First-principles data

crystal & symmetry & case & functional & remark & result \\
\hline
Zn$_{5}$YMg$_{7}$ & No. 8 & $\mathrm{Zn_{Mg}}^{×}$ defect (next to 7 Mg, 1 Y and 6 Zn), 26-atom cell, from the pure elements & HSE06 & doubtful: it includes the strain energy of another functional's geometry & formation enthalpy 0.06 eV \\
InAg$_{2}$Sr$_{2}$ & - & (101)-oriented film, about 9 Å thick (on the ordered crystal's own axes), with Ba for the outermost Sr & HISS & - & density of electronic states g(E) within roughly 0.2 eV on either side of the Fermi level 0.521 states/eV per atom \\
Cr$_{2}$WV(110) surface & No. 225 & 4.2 Å film & r2SCAN & - & surface energy per unit area 3.35 J m-2 \\
Ge$_{2}$Si$_{3}$C$_{3}$ & No. 6 & $\mathrm{Va_{Ge}}^{×}$ defect (site 1 of 2), 32-atom cell & r2SCAN+SOC & - & density of electronic states g(E) within roughly 0.4 eV on either side of the Fermi level 0.133 states/eV per atom \\
AuY$_{2}$ & No. 62 & $\mathrm{Cd_{Au}}$ defect, 1 in 8 & AM05 & doubtful: it includes the strain energy of another functional's geometry & energy of substitution 1.30 eV \\
wurtz-stannite CdCu$_{2}$SiS$_{4}$ & - & vanadium-on-Si substitution, 1 in 4 & PBEsol & - & total spin moment m$_{s}$ of the cell 1 μ_B; maximum local spin moment 0.926 μ_B \\
Sc2InSe & P63/mmc & (11-20) surface, 9.1 Å film & BEEF-vdW & doubtful: it includes the strain energy of another functional's geometry & surface energy per unit area 0.96 J m-2 \\
WTiZr$_{3}$Si$_{3}$ & No. 188 & - & mBEEF & - & density of electronic states g(E) within roughly 0.4 eV on either side of the Fermi level 0.568 states/eV per atom \\